compound, symmetry, system, theory, remark, result
Mg3ZnO4, Pmmm, -3% uniaxial strain along [010], GGA-PBEsol, -, energy relative to the unstrained structure 7.056 meV/atom; tension-positive uniaxial stress -8.016 GPa
AlInZn3, P6_3mc, -, r²SCAN, -, ΔEf 0.13 eV atom⁻¹
CW2, P-31m, -, PET-OMat-S (machine-learned potential), -, atomic volume 12.7 Å3/atom
Cr3FeMo2, R-3m, at 12 GPa, HSE, -, electronic density of states near the Fermi level (within about 0.2 eV) 0.695 states/eV per atom
Fe2Ga2Ge, P-3m1, -, GGA-PBEsol, not the ground state, ΔEf -0.16 eV atom⁻¹
AuNi3Sn2, P6/mmm, -, GGA-PBEsol, -, atomic volume 16.4 Å3/atom
Hf2S3Te, Pm, -, r2SCAN+D3(BJ), without LO-TO splitting, highest optical phonon frequency at Γ 321 cm-1
BaCa2OP2Sr, I4mm, "ε = +1% along [001], all other strain components zero", HSE, without LO-TO splitting, highest optical phonon frequency at Γ 379 cm-1